{"compound": "Mn3Si", "space_group": "Pm-3m", "method": "DFT (r2SCAN)", "stabilisation of the most favourable collinear or non-collinear magnetic structure with respect to FM [meV per magnetic atom]": 208}
{"compound": "BaLa2MnS5", "space_group": "I4/mcm", "method": "DFT (r2SCAN)", "stabilisation of the most favourable collinear or non-collinear magnetic structure with respect to FM [meV per magnetic atom]": 25}
{"compound": "Cu2Fe5S8", "space_group": "P1", "method": "DFT (r2SCAN)", "stabilisation of the most favourable collinear or non-collinear magnetic structure with respect to FM [meV per magnetic atom]": 418}